First-principles data

At the DFT (r2SCAN) level, the (001) surface of TiVIr2 in Cmcm shows a workfunction of 4.57 eV.